Simulation summary

Q: What does HSE06 give for Li2GaGeO3N in Pmn21?
A: The formation energy is -1.6 eV/atom.